Calculated properties

In2Ge3Sb2 (Pm) by r²SCAN+rVV10 => energy of formation -0.06 eV per atom
Co2NbSi (I4/mmm, tetragonal) by r²SCAN => energy of formation -0.32 eV per atom
ZnBe2S3 (P61) by r²SCAN+rVV10 => energy of formation -1.13 eV per atom
AlCr2TiN4 (R-3m) by r²SCAN => energy of formation -0.98 eV per atom
LaAg3SnO5 (P21/c, monoclinic) by r²SCAN+rVV10 => energy of formation -1.60 eV per atom
K2Na3B3 (P-3m1, trigonal) by r²SCAN => energy of formation 0.21 eV per atom
Ba2NiRuTe6 (P2, monoclinic) by r²SCAN => energy of formation -0.97 eV per atom
MoCu3 (P-1) by r²SCAN => energy of formation 0.04 eV per atom
YBiFeMoO7 (Cc, monoclinic) by r²SCAN+rVV10 => energy of formation -2.28 eV per atom
Cu2Zn3NiV4O16 (C2/m, monoclinic) by r²SCAN+U => energy of formation -1.88 eV per atom
TbZrVO6 (P-1, triclinic) by r²SCAN => energy of formation -3.42 eV per atom
Zr2Zn2Sn (Fdd2, orthorhombic) by r²SCAN => energy of formation -0.38 eV per atom
Bi2CuCoO6 (P1, triclinic) by r²SCAN+U+rVV10 => energy of formation -1.16 eV per atom
Co2Zr2TaN5 (Cm, monoclinic) by r²SCAN => energy of formation -1.08 eV per atom
Nb9O14 (P4mm, tetragonal) by r²SCAN => energy of formation -2.41 eV per atom
Cr3W2O10 (P42nm, tetragonal) by r²SCAN+U => energy of formation -2.29 eV per atom
PNO5 (P21, monoclinic) by r²SCAN+rVV10 => energy of formation -1.15 eV per atom
Ni4Bi2S (P63/mmc, hexagonal) by r²SCAN+rVV10 => energy of formation 0.02 eV per atom
Ti4MnIn2Ga (Pmmm, orthorhombic) by r²SCAN => energy of formation -0.28 eV per atom
Mo4Tc6O27 (P-3m1, trigonal) by r²SCAN+U => energy of formation -1.64 eV per atom
BeMnAl2O6 (Pnma, orthorhombic) by HSE06 => energy of formation -2.64 eV per atom
RbH2SeI (Pmma, orthorhombic) by r²SCAN+rVV10 => energy of formation -0.66 eV per atom
Ga2GeO5 (Pnnm, orthorhombic) by r²SCAN => energy of formation -1.90 eV per atom
Cs4Sb2IBrCl10 (Cmmm, orthorhombic) by HSEsol => energy of formation -1.43 eV per atom